a Cu₁₁Ge₄Ni(001) slab in P2₁/m, #11 (NM calculation) was studied in r²SCAN, where its E_surf equals 1.12 J/m².
a Cl₁₀Cr₂F₂RbTl₃V₂(210) slab in P1, #1 was studied in r²SCAN, where its E_surf equals 0.15 J/m².